Formula, Symmetry, Case, Functional, Remark, ¹³C Fermi contact term a [MHz], Dipolar ¹³C hyperfine coupling constant T (A∥ = a_iso + 2T) [MHz], Atomic spin population (Voronoi partitioning) [electrons]
4H-SiC, P63mc, "S on C's site next to interstitial N, 4H polytype, charge 0, spin 1/2, on the hexagonal site of C, about C1 symmetry, nucleus: C with 4 Si at 1.84 to 1.88 Å, 1.84 Å from the atom with the most spin", PBEsol on HSE06 geometries, this charge is never the stable one, 31.0, 1.83, 0.033